| formula | case | functional | remark | result |
|---|---|---|---|---|
| amorphous Al<sub>2</sub>O<sub>3</sub> with 7.2 OH/nm² | band of the O-H stretch of hydrogen-bonded OH bonded to two Al (the lower in wavenumber of 2 such; one mode per cell) at the reacting site before the step O-H* + HfCl4 → O-HfCl3* + HCl, cell area 1.1 nm² | PBEsol | not checked against measurements; one small patch, and a learned potential made the glass; other bonds also changed, which the equation doesn't show; rough, from few k-points | infrared intensity (per cell, summed over both in-plane directions) 1400 km/mol |
| one Au interstitial in carbon-doped oxide (SiCOH) with one in four bridges being CH<sub>2</sub> | E<sub>F</sub> = E<sub>g</sub>/2 above the VBM | PBEsol on r²SCAN geometries | not checked against measurements; the glass is a bond-switching model; no lower charge was tried | most stable charge state -1 e |
| O vacancy near the a-Al<sub>2</sub>O<sub>3</sub>/SnO(001) interface | z = 1.5 Å into a-Al<sub>2</sub>O<sub>3</sub> (z = 0 at interface 2), bonding neighbors: 3 Al | HSE06+D3(BJ) | one site in one model; one charge is only metastable; this method missed its lab check | transition level above valence band of SnO (+1/0) -0.44 eV; transition level below conduction band of SnO (+1/0) 0.68 eV; transition level above valence band of amorphous Al2O3 (+1/0) 2.93 eV; transition level below conduction band of amorphous Al2O3 (+1/0) 2.51 eV |
| alpha-AlF<sub>3</sub> | niobium atom occupying an aluminum lattice site | DD-RSH-CAM | - | distance from the Nb atom to its nearest neighbour, F (charge -1) 2.10 Å; displacement of the Nb atom from the lattice site (charge -1) 0.00 Å; distance from the Nb atom to its nearest neighbour, F (charge -2) 2.02 Å; displacement of the Nb atom from the lattice site (charge -2) 0.57 Å |
| Ir(111), with a quarter layer of O in fcc hollows (2×2) | Cl atom (bonded to Al) of intact adsorbed AlMeCl2, coverage 0.98 per nm² | r²SCAN+rVV10 | at best metastable, as a reacted form is lower | bond length Cl-Al 2.13 Å; height above the adsorbate-free surface's top heavy atom 2.3 Å |
| bare Ag(111) | ordered monolayer of the phosphonic acid C11H25O3P (R-PO(OH)2 → RPO3H* + ½ H2, R = undecyl) | r²SCAN+rVV10 on rev-vdW-DF2 geometries | not checked against measurements; a small difference, which magnifies errors | reaction energy per added molecule (on going from 3.47 to 3.97 per nm², negative if favourable) -2.8 eV; reaction energy per added molecule (on going from 3.97 to 4.63 per nm², negative if favourable) -2.0 eV |
| a-InGaO (In:Ga = 1:5) | O atom (bonded to 3 Ga; 3.29 Å from the defect) at interstitial H (charge -1; as H on metal; nearest metals Ga at 1.5 Å, In at 2.5 Å, Ga at 2.8 Å, Ga at 2.9 Å and Ga at 3.2 Å) | r2SCAN | not checked against measurements; a learned potential made the glass; usually not the lowest form at this charge; without the cell's charged background, about 0.2 eV higher per unit of positive charge; with the core hole its sign may differ | initial-state O 1s binding-energy shift (relative to its element's mean in the defect-free film) 0.43 eV; initial-state O 1s binding-energy shift (relative to the same atom without the defect) 0.10 eV |
| monoclinic ZrO<sub>2</sub> | aluminum atom occupying a zirconium lattice site neighboring an yttrium atom occupying a zirconium lattice site, charge -1, spin 1/2, about C1 symmetry, nucleus: O with 3 Zr at 2.11 to 2.17 Å and 1 O at 2.18 Å, 2.18 Å from the atom with the most spin | HSE06 | this charge is never the stable one | isotropic ¹⁷O hyperfine coupling a -69.2 MHz; axial ¹⁷O hyperfine coupling b (A∥ = a + 2b) -67.2 MHz; quadrupole coupling eQVzz/h of ¹⁷O -5.70 MHz; field-gradient asymmetry η 0.24; net spin on the atom (in its Voronoi cell) 0.408 electrons; net s spin on the atom (in its PAW sphere) 0.011 electrons |